Calculated properties

compound	space group	functional	result
IrNi7Ta4	C2/m	DFT (r2SCAN)	average distance d_avg from Ir to the 12 nearest atoms 2.635 Å; average distance d_avg from Ni to the 12 nearest atoms 2.648 Å
Ni3Ir2Co4	C2/m	DFT (r2SCAN)	average distance d_avg from Ir to the 12 nearest atoms 2.554 Å; average distance d_avg from Co to the 12 nearest atoms 2.548 Å